Calculated properties

fluorine substituting for oxygen in amorphous In₂O₃ (charge -1, as a fluoride ion, with two electrons trapped near it, with F bonded to In at 2.13 Å, In at 2.41 Å) was studied in r2SCAN meta-GGA (remark: a learned potential made the glass; the ion has left its site, so it's more like an interstitial near a neutral vacancy; in a larger cell the conduction band may take its electrons), where its wavenumber of the highest harmonic normal mode of the defect in a frozen host equals 368 cm-1 and its Bader partial charge on that fluorine equals -0.79 e.